First-principles data

We ran r2SCAN on Si-terminated CsCl-type OsSi(100) with a flat, clean surface (primitive surface cell) (remark: not checked against measurements) and found that its fraction of electrons reflected into another band is 0.05.
We ran r2SCAN on smooth, clean C49-TiSi2(110) surface, Si-terminated (as-cut spacing of 0.50 Å from the top layer to the (Ti) layer below, primitive surface cell) (remark: not checked against measurements; a lower electronic state was found but not used) and found that its fraction of electrons reflected into another band is 0.11.
We ran r2SCAN on Si-terminated A15 Mo3Si(111) with a flat, clean surface ((1×1) slab) (remark: not checked against measurements) and found that its fraction of electrons reflected into another band is 0.67.
When Al-terminated L10 TiAl(001) with a flat, clean surface (primitive surface cell) is calculated with r2SCAN (remark: not checked against measurements), the fraction of electrons reflected into another band is 0.01.